DFT results

Compound; System; Theory; Partial charge of the reacting Ru atom at the transition state from Bader analysis [e]; Partial charge of the reacting C atom at the transition state from Bader analysis [e]; Partial charge of the reacting H atom at the transition state from Bader analysis [e]
Ru(0001) (clean surface); "reaction Ru(EtCp)(dmpd) → C14H19Ru* + H* (by C-H scission; Ru(EtCp)(dmpd) = (2,4-dimethylpentadienyl)(ethylcyclopentadienyl)ruthenium) at a full inhibitor layer of acetic acid (bound by AcOH → C2H3O2* + ½ H2; 7.6 per nm²), less one molecule per cell,, A = 1.57 nm² per cell"; r2SCAN+rVV10; 0.09; -0.07; -0.18